When Ga2AuAgCe in P4/nmm is calculated with r²SCAN, the net moment is 0.22 μB per atom.
We ran PET-OMat-S (machine-learned potential) on CaMgCoGa2 in P4/mmm and found that its volume is 20.3 Å³ per atom.
When Sr2Cu2O5 in Pbam (+2.4% uniaxial strain along [100], other dimensions held) is calculated with r²SCAN, the mean distance to the nearest neighbour is 2.027 Å, the shortest distance from Cu to its first shell of neighbours is 1.848 Å and the longest distance from Cu to its first shell of neighbours is 2.120 Å.
We ran rev-vdW-DF2 on AsS2 in C2 (remark: doubtful: it relaxed to a cell whose proportions differ from the given one's by over 8%) and found that its energy of formation is -0.21 eV per atom.
We ran r2SCAN-L on Cu7Ti in Fm-3m and found that its theoretical band gap is 0.00 eV.
When V2CS in P63/mmc is calculated with r²SCAN, the elastic constant C33 is 346.8 GPa, the elastic constant C44 is 131.6 GPa, the Poisson's ratio (Hill average) is 0.265, the longitudinal speed of sound in a polycrystal is 8.110 km/s, the transverse speed of sound in a polycrystal is 4.583 km/s and the elastic Debye temperature is 677.4 K.
When InBi2O4F in C2/m (biaxial ε_∥ = +1.6%, (001) plane) is calculated with r²SCAN, the longest distance from O to its first shell of neighbours is 2.480 Å and the strain normal to the (001) plane is -1.112 %.
When C28H22O2S4 in P21/c (at 1 GPa) is calculated with r2SCAN+D3(BJ), the lowest optical phonon at the zone centre (negative if imaginary) is 17.20 cm⁻¹.
We ran r2SCAN+rVV10 on NbAlF8 in Amm2 and found that its volume is 12.7 Å³ per atom.
When Pd5SnGa in P4/mmm is calculated with r²SCAN, the density of states within about 0.2 eV of the Fermi level is 0.294 states/eV per atom.
When Co7Ti in P-6m2 (biaxial ε_∥ = +0.75%, (0001) plane) is calculated with GGA-PBEsol (remark: doubtful), the lattice constant a is 5.014 Å, the lattice constant c is 3.998 Å, the density is 8.784 g/cm³, the mean distance to the nearest neighbour is 2.447 Å, the shortest distance from Co to its first shell of neighbours is 2.416 Å and the longest distance from Co to its first shell of neighbours is 2.598 Å.
When SnCd4SiO8 in P2/m is calculated with MACE-MPA-0 (machine-learned potential) (remark: without LO-TO splitting), the top optical phonon is 722 cm⁻¹.